Simulation summary

crystal, system, method, remark, result
aqueous ligand substitution [CoF₄(H₂O)₂]⁻ + F⁻ → [CoF₅(H₂O)]²⁻ + H₂O, -, LC-ωPBE-D3(BJ)/SMD//B3LYP-D4 with no outer waters, the same calculation in ωB97M-V/SMD missed its lab check; the method's mean absolute error on like measurements is 8.8 log units; a species may have a lower form, lg K for complex formation at 25 °C 7.4
the aqueous equilibrium [Cr(H2O)6]³⁺ + NO3⁻ ⇌ [Cr(NO3)(H2O)5]²⁺ + H2O, "ligand, in any protonation state: nitrate", ωB97M-V/SMD//B3LYP-D4 with 12 explicit outer waters, this method missed its lab check; the method's mean absolute error on like measurements is 1.8 log units, lg K for complex formation at 25 °C -3.1; standard reaction Gibbs energy at 25 °C 17.7 kJ/mol
the aqueous equilibrium [FeCl3(H2O)3]⁻ + Cl⁻ ⇌ [FeCl4]²⁻ + 3 H2O, -, PBE0-D3(BJ)/SMD//B3LYP-D4 with 12 explicit outer waters, the same calculation in ωB97M-V/SMD missed its lab check; the method's mean absolute error on like measurements is 2.2 log units, lg K for complex formation at 25 °C -2.8
[In(H₂O)₆]^3+ + C₆H₅N₃ <=> [In(C₆H₅N₃)(H₂O)₅]^3+ + H₂O (aqueous), "ligand, in any protonation state: benzotriazole", r2SCAN-D4/SMD//B3LYP-D4 with no outer waters, the same calculation in ωB97M-V/SMD missed its lab check; the method's mean absolute error on like measurements is 8.8 log units, lg K for complex formation at 25 °C 0.4
the aqueous equilibrium [Cu(C2H4NO2)(H2O)] + C2H4NO2⁻ ⇌ [Cu(C2H4NO2)2]⁻ + H2O, "ligand, in any protonation state: glycinate", LC-ωPBE-D3(BJ)/SMD//B3LYP-D4 with no outer waters, the same calculation in ωB97M-V/SMD missed its lab check; the method's mean absolute error on like measurements is 8.8 log units, lg K for complex formation at 25 °C 7.5
the aqueous equilibrium [Sc(H2O)7]³⁺ + C3H2O4²⁻ ⇌ [Sc(C3H2O4)(H2O)4]⁺ + 3 H2O, "ligand, in any protonation state: malonate", r2SCAN-D4/SMD//B3LYP-D4 with no outer waters, the same calculation in ωB97M-V/SMD missed its lab check; the method's mean absolute error on like measurements is 8.8 log units, lg K for complex formation at 25 °C 22.7
aqueous-phase conversion of [In(H₂O)₆]³⁺ to [InCl(H₂O)₅]²⁺ by coordination of Cl⁻ and loss of H₂O, -, DLPNO-CCSD(T)/CBS//B3LYP-D4 plus ωB97M-V/SMD solvation with no outer waters, the same calculation in ωB97M-V/SMD missed its lab check; the method's mean absolute error on like measurements is 9.5 log units, lg K for complex formation at 25 °C 15.8
the aqueous equilibrium [In(H2O)6]³⁺ + H2PO2⁻ ⇌ [In(H2PO2)(H2O)5]²⁺ + H2O, "ligand, in any protonation state: hypophosphite", PBE0-D3(BJ)/SMD//B3LYP-D4 with 12 explicit outer waters, the same calculation in ωB97M-V/SMD missed its lab check; the method's mean absolute error on like measurements is 2.2 log units, lg K for complex formation at 25 °C 4.5
complex-formation step [Mn(HO₂)(H₂O)₅]⁺ + HO₂⁻ → [Mn(HO₂)₂(H₂O)₄] + H₂O in aqueous medium, "ligand, in any protonation state: peroxide", LC-ωPBE-D3(BJ)/SMD//B3LYP-D4 with no outer waters, the same calculation in ωB97M-V/SMD missed its lab check; the method's mean absolute error on like measurements is 8.8 log units, lg K for complex formation at 25 °C 6.2
ligand substitution [Cu(NH₃)₂(H₂O)₄]²⁺ + NH₃ ⇄ [Cu(NH₃)₃(H₂O)₂]²⁺ + 2 H₂O in aqueous medium, -, ωB97M-V/SMD//B3LYP-D4 with no outer waters, this method missed its lab check; the method's mean absolute error on like measurements is 8.1 log units, lg K for complex formation at 25 °C 5.7; standard reaction Gibbs energy at 25 °C -32.4 kJ/mol
the aqueous equilibrium [Zn(H2O)6]²⁺ + C3H10N2 ⇌ [Zn(C3H10N2)(H2O)4]²⁺ + 2 H2O, "ligand, in any protonation state: 1,3-diaminopropane", ωB97M-V/C-PCM//B3LYP-D4 with no outer waters, the same calculation in ωB97M-V/SMD missed its lab check, lg K for complex formation at 25 °C 12.8
binding of F⁻ to [Zn(H₂O)₆]²⁺ in aqueous solution to form [ZnF(H₂O)₅]⁺ and H₂O, -, r2SCAN-D4/SMD//B3LYP-D4 with 12 explicit outer waters, the same calculation in ωB97M-V/SMD missed its lab check; the method's mean absolute error on like measurements is 1.9 log units, lg K for complex formation at 25 °C 2.5
aqueous-phase ligand exchange [Cd(H₂O)₇]²⁺ + C₃H₂O₄²⁻ → [Cd(C₃H₂O₄)(H₂O)₆] + H₂O, "ligand, in any protonation state: malonate", PBE0-D3(BJ)/SMD//B3LYP-D4 with 12 explicit outer waters, the same calculation in ωB97M-V/SMD missed its lab check; the method's mean absolute error on like measurements is 2.2 log units, lg K for complex formation at 25 °C 3.1
the aqueous equilibrium [Cu(H2O)6]²⁺ + S2O3²⁻ ⇌ [Cu(S2O3)(H2O)3] + 3 H2O, "ligand, in any protonation state: thiosulfate", PBE0-D3(BJ)/SMD//B3LYP-D4 with 12 explicit outer waters, the same calculation in ωB97M-V/SMD missed its lab check; the method's mean absolute error on like measurements is 2.2 log units, lg K for complex formation at 25 °C 12.6
substitution of H₂PO₄⁻ for H₂O in aqueous [Ru(H₂O)₆]³⁺ to form [Ru(H₂PO₄)(H₂O)₅]²⁺, "ligand, in any protonation state: phosphate", PBE0-D3(BJ)/SMD//B3LYP-D4 with 12 explicit outer waters, the same calculation in ωB97M-V/SMD missed its lab check; the method's mean absolute error on like measurements is 2.2 log units, lg K for complex formation at 25 °C 3.5
formation of [Cd(CH₂N₅)(H₂O)₅]⁺ from [Cd(H₂O)₇]²⁺ and CH₂N₅⁻ with release of 2 H₂O in aqueous solution, "ligand, in any protonation state: 5-aminotetrazolate", LC-ωPBE-D3(BJ)/SMD//B3LYP-D4 with no outer waters, the same calculation in ωB97M-V/SMD missed its lab check; the method's mean absolute error on like measurements is 8.8 log units, lg K for complex formation at 25 °C 7.0
ligand substitution [Sn(NH₃)(H₂O)₅]²⁺ + NH₃ ⇄ [Sn(NH₃)₂(H₂O)₂]²⁺ + 3 H₂O in aqueous medium, -, r2SCAN-D4/SMD//B3LYP-D4 with 12 explicit outer waters, the same calculation in ωB97M-V/SMD missed its lab check; the method's mean absolute error on like measurements is 1.9 log units, lg K for complex formation at 25 °C 5.9
aqueous-phase ligand exchange [Ni(H₂O)₆]²⁺ + SO₃²⁻ → [Ni(SO₃)(H₂O)₅] + H₂O, "ligand, in any protonation state: sulfite", PBE0-D3(BJ)/SMD//B3LYP-D4 with no outer waters, the same calculation in ωB97M-V/SMD missed its lab check; the method's mean absolute error on like measurements is 8.8 log units, lg K for complex formation at 25 °C 17.7
formation of [Zn(C₂H₄NO₂)(H₂O)₄]⁺ from [Zn(H₂O)₆]²⁺ and C₂H₄NO₂⁻ with release of 2 H₂O in aqueous solution, "ligand, in any protonation state: acetohydroxamate", ωB97M-V/SMD//B3LYP-D4 with 12 explicit outer waters plus a DLPNO-CCSD(T) correction found without them, the same calculation in ωB97M-V/SMD missed its lab check; the method's mean absolute error on like measurements is 2.3 log units, lg K for complex formation at 25 °C 8.3
aqueous ligand exchange [In(H₂O)₆]³⁺ + C₂H₂O₂S²⁻ → [In(C₂H₂O₂S)(H₂O)₄]⁺ + 2 H₂O, "ligand, in any protonation state: thioglycolate", DLPNO-CCSD(T)/CBS//B3LYP-D4 plus ωB97M-V/SMD solvation with no outer waters, the same calculation in ωB97M-V/SMD missed its lab check; the method's mean absolute error on like measurements is 9.5 log units, lg K for complex formation at 25 °C 38.7
aqueous association reaction HfCl₃(H₂O)₅⁺ + Cl⁻ = HfCl₄(H₂O)₂⁰ + 3 H₂O, -, r2SCAN-D4/SMD//B3LYP-D4 with no outer waters, the same calculation in ωB97M-V/SMD missed its lab check; the method's mean absolute error on like measurements is 8.8 log units, lg K for complex formation at 25 °C 12.7
formation of [Cu(C₃H₄N₂)(OH)(H₂O)₃]⁺ from [Cu(H₂O)₆]²⁺ and C₃H₃N₂⁻ with release of 2 H₂O in aqueous solution, "ligand, in any protonation state: pyrazole", PBE0-D3(BJ)/SMD//B3LYP-D4 with 12 explicit outer waters, the same calculation in ωB97M-V/SMD missed its lab check; the method's mean absolute error on like measurements is 2.2 log units, lg K for complex formation at 25 °C 13.4
reaction [Ni(H₂O)₆]²⁺ + NH₃ ⇌ [Ni(NH₃)(H₂O)₅]²⁺ + H₂O in aqueous solution, -, ωB97M-V/C-PCM//B3LYP-D4 with no outer waters, the same calculation in ωB97M-V/SMD missed its lab check, lg K for complex formation at 25 °C 7.4
reaction [Pt(NH₃)₂(H₂O)₂]²⁺ + NH₃ ⇌ [Pt(NH₃)₃(H₂O)]²⁺ + H₂O in aqueous solution, -, PBE0-D3(BJ)/SMD//B3LYP-D4 with no outer waters, the same calculation in ωB97M-V/SMD missed its lab check; the method's mean absolute error on like measurements is 8.8 log units, lg K for complex formation at 25 °C 14.6